Computed values

| Formula | Symmetry | System | Method | Remark | Result |
|---|---|---|---|---|---|
| bixbyite In2O3 | Ia-3 | Ti on In's site, C2-symmetric In site, charge +1, no free-carrier scattering, 1e20 defects/cm³ | PBEsol (partly with r2SCAN force constants) + T-matrix and Boltzmann transport | the same calculation in r2SCAN missed its lab check on dopants that give free carriers; the defect's scattering is probably a little low | phonon heat conductivity at a temperature of 200 K 19.9 W/(m·K); phonon heat conductivity at a temperature of 400 K 8.80 W/(m·K); phonon heat conductivity at a temperature of 600 K 5.90 W/(m·K) |
| gas-phase dissociative ionization e⁻ + SbHMe2 → SbMe2⁺ + H + 2 e⁻ | - | - | PBE0-D3(BJ)//ωB97X-D3(BJ) | not checked against measurements | thermochemical threshold at 0 K 10.23 eV |